Computed values

At the PET-MAD-S 1.6 (machine-learned potential) level, Ba4RhAsBrCl (P2/m, No. 10) shows a bulk modulus K of 28 GPa. According to DD-r2SCANH, MgTiO3 (magnesium metatitanate) (Cmcm, No. 63) (keeping the MgSiO3 lattice) has a calculated bandgap energy of 3.7 eV. Measurements on unstrained MgTiO3 (R-3) find a band gap of 3.7 eV (298 K). According to HSE06, FeC2N2S2 (C2/m) (-0.75% uniaxial strain along [100]) (remark: not the ground state) has a magnetic moment per atom of 0.6 μB per atom. According to r2SCAN, CaNiCu (Imma) has an average volume per atom of 16 Å³ per atom. According to Stillinger-Weber (force field), CdZn3SeTe3 (R3m, No. 160) (pressurized to 4 GPa) has an average volume per atom of 26 Å³ per atom. At the HISS+SOC level, CdGa4P4Se (R3m, No. 160) (strained +1.8% in shear between [1-100] and [11-20]) shows a calculated bandgap energy of 2.4 eV. At the PET-OMat-S (machine-learned potential) level, MoNi5 (P-62m, No. 189) shows an elastic constant C44 of 63.06 GPa, an isotropic Poisson ratio (VRH) of 0.334, a longitudinal wave velocity of the polycrystalline aggregate of 5.861 km/s, a transverse elastic wave velocity in the polycrystal of 2.924 km/s and a θD^el of 433.1 K. At the MACE-MPA-0 (machine-learned potential) level, Ca3ZnO4 (Cmmm, No. 65) shows an average volume per atom of 13 Å³ per atom. At the r2SCAN-L level, Hf4CN3 (P-3m1, No. 164) shows an average volume per atom of 12 Å³ per atom. At the LDA level, La2AgSi (Fm-3m, No. 225) shows an average volume per atom of 25 Å³ per atom. At the r2SCAN level, TlMgCuS2 (P2/c, No. 13) (pressurized to 1.5 GPa) (remark: doubtful: two programs disagree under PBEsol) shows an a-axis length of 7.207 Å. At the r2SCAN level, Cd3SeSTe (C2221, No. 20) shows an average volume per atom of 30 Å³ per atom. At the GW (G0W0 from PBEsol) level, CsGeF3 (R3c) shows a calculated bandgap energy of 6.9 eV. According to MACE-MPA-0 (machine-learned potential), In5GaAl2O12 (P1, No. 1) has a bulk modulus K of 158 GPa. At the HSE06+D3(BJ) level, La2GaSbTe6 (Cm, No. 8) (remark: doubtful: this method may have relaxed the cell to another structure than the given one) shows an average volume per atom of 34 Å³ per atom. According to Tersoff (force field), GaN (gallium(III) nitride) (R3m, No. 160) ((0001)-plane biaxial strain: -1.6%) has an energy relative to the unstrained structure of 7.868 meV atom⁻¹ and a ⟨σ∥⟩ (tension positive) of -7.047 GPa. According to PBEsol+SOC, Nb2MoCo (P4/mmm, No. 123) has an electronic DOS in a window of about ±0.2 eV centered on the Fermi energy of 0.919 states/eV per atom, a highest spin magnetic moment among all atomic sites of 0.888 μB and a maximum magnitude of the site-projected orbital moment of 0.063 μB. At the LDA level, Mg2HgPb (Fm-3m, No. 225) shows a longitudinal wave velocity of the polycrystalline aggregate of 2.966 km/s, a transverse elastic wave velocity in the polycrystal of 1.391 km/s and a θD^el of 166.8 K. At the LDA level, CsZnAs (P-6m2, No. 187) (remark: without LO-TO splitting) shows a highest-frequency Γ mode without LO–TO splitting of 247 cm-1. At the WC level, YCuAu4 (R3m) (remark: doubtful: it includes the strain energy of another functional's geometry) shows a formation enthalpy of -0.5 eV atom⁻¹. At the PBEsol level, Al3BN4 (P-43m, No. 215) (pressurized to 3 GPa) shows an average volume per atom of 9 Å³ per atom. At the SOGGA level, CdZrZn2 (P4/mmm, No. 123) shows a formation enthalpy of -0.2 eV atom⁻¹. At the SevenNet-l3i5 (machine-learned potential) level, KSr2O6I (R-3, No. 148) (remark: without LO-TO splitting) shows a highest-frequency Γ mode without LO–TO splitting of 661 cm-1. According to PBEsol, YAu2AgGa2 (P-3m1, No. 164) has an elastic constant C33 of 109.2 GPa, an elastic constant C44 of 31.40 GPa, an isotropically averaged Drude plasma energy of 5.900 eV, an in-plane Drude plasma frequency of 5.920 eV, a free-carrier plasma energy in the c direction of 5.862 eV and a ⟨ρλ⟩ (orientational average) of 11.10 10⁻¹⁶ Ω m². According to HSEsol, CoIrPt8 (P4/m) (remark: doubtful) has an average volume per atom of 14 Å³ per atom. According to LDA, GeTe2 (germanium ditelluride) (Pbcn, No. 60) (strained +4.5% in shear between [100] and [001]) has an energy relative to the unstrained structure of 3.986 meV atom⁻¹ and a shearing stress (τ) of 1.024 GPa. According to LDA, Au2BrI (P-421m) (at 2 GPa) has an average volume per atom of 26 Å³ per atom. At the PBEsol+D3(BJ) level, Li2SrPbSb2 (P-3m1) shows an average volume per atom of 24 Å³ per atom. According to HSE12, Cs2HgF5 (P4/mmm, No. 123) has a calculated bandgap energy of 0.0 eV. At the SevenNet-0 (machine-learned potential) level, TaVNi6 (Cmmm, No. 65) shows an average volume per atom of 12 Å³ per atom. According to PBEsol, Cs2BaSrCl6 (P4/m, No. 83) has a calculated bandgap energy of 5.0 eV. At the PBEsol+DMFT level, Cu2Sb-type MnAlGe (P4/nmm) (-1% biaxial strain in the (110) plane) shows a largest paramagnetic-state d-shell local moment at long times of 2.038 μB and a maximum equal-time d-shell moment of 2.636 μB.